Simulation summary

- H2O2 adsorbed on fluorinated monoclinic HfO2(001) with 7.6 bridging F per nm², adsorbed without dissociation, 0.95/nm²: r2SCAN+rVV10 (remark: one of several forms of this termination; the surface is metastable, as it has a lower form) shortest adsorbate–surface O–Hf distance 2.35 Å, shortest hydrogen bond (O-H···O), adsorbate H to acceptor 1.75 Å, largest O-H bond length change, adsorbed minus free molecule 0.035 Å, largest adsorption-induced change in O-O bond length 0.003 Å
- SiHOCH3 adsorbed on the Si-terminated HfSi(210) surface (b < c < a): rev-vdW-DF2 shortest O-Hf distance (adsorbate O, surface Hf) 2.17 Å, shortest Si-Si bond length at the adsorbate/surface interface 2.45 Å, shortest Si-Hf distance (adsorbate Si, surface Hf) 2.63 Å, intramolecular C–H bond length of the adsorbed species 1.10 Å, intramolecular C–O bond length of the adsorbed species 1.44 Å, intramolecular O–Si bond length of the adsorbed species 1.81 Å